Computed values

Crystal; Method; Remark; Thermochemical threshold energy at 0 K [eV]
formation of the InI2⁺/I⁻ ion pair in electron collisions with free InI3 molecules; PBE0-D3(BJ)//ωB97X-D3(BJ); not checked against measurements; 6.98
the gas-phase dissociative electron attachment e⁻ + W(O)H2 → W(O)H + H⁻; CCSD(T)//ωB97X-D3(BJ); "not checked against measurements; some of this molecule's thresholds have a large triples correction"; 2.59
reaction MoF3(NH2)(g) + e⁻ → MoF2(NH2)(g) + F⁻(g); PBE0-D3(BJ)//ωB97X-D3(BJ); not checked against measurements; 1.27
gas-phase EI fragmentation GeH2(NH3) + e⁻ → [GeH(NH3)]⁺ + H + 2e⁻; r2SCAN-D4//ωB97X-D3(BJ); not checked against measurements; 9.42
Cl⁺ fragment ion production via e⁻ + TiCl3(OAc) → TiCl2(OAc) + Cl⁺ + 2e⁻ in the gas phase; ωB97M-V//ωB97X-D3(BJ); not checked against measurements; 16.02
gas-phase dissociative ionization e⁻ + InCpMe2 → InMe2⁺ + Cp + 2 e⁻; B2GP-PLYP-D3(BJ)//ωB97X-D3(BJ); not checked against measurements; 8.48
the gas-phase ion-pair formation e⁻ + AlH(OMe)2 → Al(OMe)2⁺ + H⁻ + e⁻; ωB97M-V//ωB97X-D3(BJ); not checked against measurements; 9.70
gas-phase dissociative electron attachment e⁻ + MoCp(OMe) → Mo(OMe)⁻ + Cp; ωB97M-V//ωB97X-D3(BJ); not checked against measurements; 3.47
gas-phase dissociative ionization e⁻ + SnCl2(NEtMe) → SnCl(NEtMe)⁺ + Cl + 2 e⁻; B2GP-PLYP-D3(BJ)//ωB97X-D3(BJ); not checked against measurements; 9.94
gas-phase dissociative electron attachment e⁻ + MgCl(NHtBu) → Mg(NHtBu)⁻ + Cl; PBE0-D3(BJ)//ωB97X-D3(BJ); not checked against measurements; 3.71
gas-phase dissociative electron attachment e⁻ + ZrCpF3 → ZrCpF2⁻ + F; PBE0-D3(BJ)//ωB97X-D3(BJ); not checked against measurements; 5.92
Be⁺ production in the gas phase through e⁻ + BeF → Be⁺ + F + 2e⁻; PBE0-D3(BJ)//ωB97X-D3(BJ); not checked against measurements; 14.84